First-principles data

We ran r2SCAN+rVV10 on Ge5Si (P3m1, trigonal) and found that its mean atomic volume is 22.2 Å3/atom.